Simulation summary

Crystal	Space group	System	Method	Remark	Result
Al7PSb6	I-4m2	-	SCAN	-	hole effective mass (harmonic mean over directions) 0.211 m_0
double perovskite Ba2ScNbO6	Fm-3m	-	DFT-PBEsol	doubtful	hole effective mass (harmonic mean over directions) 1.381 m_0
In3Al3P2As4	P3m1	+1.5% biaxial strain in the (0001) plane, other dimensions held	PBEsol+D3(BJ)	-	hole effective mass (harmonic mean over directions) 0.148 m_0
Cu₂CdSiS₂Se₂	C2, #5	[100], [010] shear strain component = +0.75%	PBEsol+D3(BJ)	-	hole effective mass (harmonic mean over directions) 0.336 m_0
BaLuCuTe₃	Cmcm, #63	-	WC	-	hole effective mass (harmonic mean over directions) 0.292 m_0
Cu₂CdSiSSe₃	Cm, #8	-	DFT (LDA)	-	hole effective mass (harmonic mean over directions) 0.235 m_0
InAlPAs	Pmm2	at 3 GPa	AM05	-	hole effective mass (harmonic mean over directions) 0.208 m_0
C₁₀H₄N₂S₂	P2₁/c, #14	-	r²SCAN+D3(BJ)	-	hole effective mass (harmonic mean over directions) 2.773 m_0
MgHg₂ZnSe₄	Ama2, #40	-	DFT-PBEsol	doubtful: the gap is so narrow that the bands may be inverted	hole effective mass (harmonic mean over directions) 0.091 m_0
SnAu₂F₈	P1̄, #2	-	LMBJ	doubtful	hole effective mass (harmonic mean over directions) 5.629 m_0
RbYBiH	R3m, #160	-	TASK	doubtful	hole effective mass (harmonic mean over directions) 1.612 m_0
silver gallium disulfide (AgGaS₂)	R3̄m, #166	[112̄0], [11̄00] shear strain component = +2.25%	r²SCAN+rVV10	-	hole effective mass (harmonic mean over directions) 0.564 m_0; strain energy per atom 1.161 meV atom⁻¹; shearing stress 0.824 GPa